First-principles data

| formula | space group | case | method | remark | calculated energy gap [eV] |
|---|---|---|---|---|---|
| orthorhombic Ge3Si3N8 | Imm2 | (001) in-plane biaxial strain of +2% | mBJ | - | 3.4 |
| tetragonal SnPbTe2 | P4/mmm | +1.5% strain applied along the [100] axis | r2SCAN meta-GGA | - | 0.0 |
| O3Br | - | two-dimensional (2D) nanosheet | GGA-PBE | doubtful | 1.0 |
| gallium(II) sulfide | - | two-dimensional (2D) nanosheet, lattice fixed to that of GaSe | GGA-PBEsol | - | 1.5 |